DFT results

Q: What does r²SCAN+rVV10 give for intermetallic LaCuBi2 (P4/nmm)?
A: The net moment is 0.00 μB per atom.

Task: estimate the DFT-r2SCAN result for the sodium gallium nitride Na6Ga19N18 (P3m1).
Answer: net moment 0.00 μB per atom

Task: estimate the DFT-r2SCAN result for HoCuSnCl6 (R3) (remark: 4f moments left out).
Answer: net moment 0.00 μB per atom

Task: estimate the DFT-r2SCAN result for ScThB2N2 (Amm2).
Answer: net moment 0.00 μB per atom

Task: estimate the r²SCAN+rVV10 result for BeSO4 (I-4).
Answer: net moment 0.00 μB per atom

Task: estimate the r²SCAN+D4 result for SiO2 (I-42d).
Answer: net moment 0.00 μB per atom

Task: estimate the DFT-r2SCAN result for the vanadium rhenium aluminum silicide V2ReAl2Si4 (C222).
Answer: net moment 0.00 μB per atom

Task: estimate the DFT-r2SCAN result for the strontium nickel silicide SrNiSi2 (Cmcm).
Answer: net moment 0.00 μB per atom

Task: estimate the r²SCAN+rVV10 result for the magnesium zinc tantalum oxide Mg5Zn3Ta4O18 (P3).
Answer: net moment 0.00 μB per atom

Task: estimate the DFT-HSE06 result for rock-salt CaSe (Fm-3m).
Answer: net moment 0.00 μB per atom

Q: What does DFT-r2SCAN give for triclinic magnesium pyroborate?
A: The net moment is 0.00 μB per atom.

Q: What does DFT-HSE06 give for Ca3BN3 (P4/mmm)?
A: The net moment is 0.00 μB per atom.

Q: What does r²SCAN+rVV10 give for intermetallic Zr2RhIrBi2 (I-42d)?
A: The net moment is 0.00 μB per atom.

Task: estimate the r²SCAN+rVV10 result for scandium oxybromide (ScOBr) (Pmmn).
Answer: net moment 0.00 μB per atom

Task: estimate the DFT-r2SCAN result for the scandium molybdenum carbide ScMo3C3 (Pm-3m).
Answer: net moment 0.00 μB per atom

Q: What does DFT-r2SCAN give for intermetallic La2PdSn4 (Amm2)?
A: The net moment is 0.00 μB per atom.